crystal, symmetry, system, method, remark, "solution energy at the highest saddle point, relative to bulk Sn [eV]"
tetragonal tungsten disilicide, "I4/mmm, no. 139", interstitial tin (Snᵢ) diffusion, optB86b-vdW on r2SCAN geometries, "not checked against measurements; may not be converged with the cell's size; a lower, disordered structure isn't counted", 10.49